{"compound": "clean (100)-oriented TiN surface", "system": "reaction HfCl4 → HfCl3* + Cl* at a full inhibitor layer of acetylacetone (enol) (bound by Hacac → C5H7O2* + ½ H2; 3.4 per nm²), less one molecule per cell,, 1.78 nm² cell, gas at 10 Pa", "method": "transition-state theory on r2SCAN+rVV10", "remark": "not checked against measurements; from a constrained structure, not a true saddle; the rate leaves out the wait in a deeper state, so may be far too fast; the top may be a constrained point on the way into the layer; with estimated vibrations", "log k_b (base 10, backward reaction, s⁻¹) at 250 °C": -6.2}